Computed values

CsK2Br3 in P-3m1
functional: DD-RSH-CAM
calculated Eg (direct): 7.500 eV